- the gas-phase dissociative ionization e⁻ + InMe2Br → InMe2⁺ + Br + 2 e⁻: CCSD(T)//ωB97X-D3(BJ) (remark: not checked against measurements) thermochemical threshold energy at 0 K 9.65 eV
- the gas-phase ion-pair formation e⁻ + PCl2(OEt) → PCl2⁻ + OEt⁺ (rearranged) + e⁻: r²SCAN-D4//ωB97X-D3(BJ) (remark: not checked against measurements) thermochemical threshold energy at 0 K 8.47 eV
- dissociative electron capture by gaseous SiOF₂ to give SiOF + F⁻: r²SCAN-D4//ωB97X-D3(BJ) (remark: not checked against measurements) thermochemical threshold energy at 0 K 2.75 eV
- dissociative electron attachment to gas-phase HI producing I⁻ and H: B2GP-PLYP-D3(BJ)//ωB97X-D3(BJ) (remark: not checked against measurements) thermochemical threshold energy at 0 K -0.05 eV
- electron-induced heterolytic cleavage C₂Cl₄ → CCl₂CCl⁺ + Cl⁻ in the gas phase, parent molecule: tetrachloroethylene: r²SCAN-D4//ωB97X-D3(BJ) (remark: not checked against measurements) thermochemical threshold energy at 0 K 8.86 eV
- gas-phase electron-impact dissociative ionization NiHF + e⁻ → H⁺ + NiF + 2e⁻: r²SCAN-D4//ωB97X-D3(BJ) (remark: not checked against measurements; an electronic state is unsure) thermochemical threshold energy at 0 K 16.57 eV
- gas-phase dissociative ionization e⁻ + GaMe(NHMe) → GaMe + NHMe⁺ (rearranged) + 2 e⁻: PBE0-D3(BJ)//ωB97X-D3(BJ) (remark: not checked against measurements) thermochemical threshold energy at 0 K 7.90 eV
- dissociative electron capture by gaseous NbF₅(OH₂) to form the NbF₅⁻ anion and neutral H₂O: PBE0-D3(BJ)//ωB97X-D3(BJ) (remark: not checked against measurements) thermochemical threshold energy at 0 K -1.07 eV
- gas-phase dissociative ionization e⁻ + InHMeCl → InHMe + Cl⁺ + 2 e⁻: r²SCAN-D4//ωB97X-D3(BJ) (remark: not checked against measurements) thermochemical threshold energy at 0 K 17.26 eV
- the gas-phase dissociative electron attachment e⁻ + GaBr → Ga + Br⁻: ωB97M-V//ωB97X-D3(BJ) (remark: not checked against measurements) thermochemical threshold energy at 0 K 0.85 eV
- the gas-phase ion-pair formation e⁻ + WCl2(NH2) → WCl2⁺ + NH2⁻ + e⁻: r²SCAN-D4//ωB97X-D3(BJ) (remark: not checked against measurements) thermochemical threshold energy at 0 K 11.59 eV
- the gas-phase ion-pair formation e⁻ + ZrH2Cl → ZrH2⁺ + Cl⁻ + e⁻: PBE0-D3(BJ)//ωB97X-D3(BJ) (remark: not checked against measurements; a structure keeps a stray imaginary mode) thermochemical threshold energy at 0 K 8.76 eV
- dissociative electron capture by gaseous BF₂Cl to give BFCl + F⁻: r²SCAN-D4//ωB97X-D3(BJ) (remark: not checked against measurements) thermochemical threshold energy at 0 K 3.76 eV
- ion-pair production in the gas phase (e + HfCl(NH₃) → NH₃⁺ + HfCl⁻ + e): B2GP-PLYP-D3(BJ)//ωB97X-D3(BJ) (remark: not checked against measurements) thermochemical threshold energy at 0 K 10.87 eV
- gas-phase dissociative electron attachment e⁻ + PCl2(NEtMe) → PCl(NEtMe) + Cl⁻: ωB97M-V//ωB97X-D3(BJ) (remark: not checked against measurements) thermochemical threshold energy at 0 K -0.02 eV
- gas-phase dissociative ionization e⁻ + GaMe(tBu) → Ga(tBu)⁺ + CH3 + 2 e⁻: CCSD(T)//ωB97X-D3(BJ) (remark: not checked against measurements) thermochemical threshold energy at 0 K 8.37 eV